- Cd6SSe5 (space group P31m, trigonal), V_Se (q = 0) (site 2 of 2), 36-atom supercell: HISS+SOC (remark: doubtful: the k-points may have missed a band edge, or a crossing of bands) calculated max. energy gap near E_F 2.401 eV, calculated energy separation between the highest filled and lowest empty states 2.401 eV
- PdN2O6, V_N (q = 0) in a sheet, 36-atom supercell: HISS (remark: doubtful) IP 9.26 eV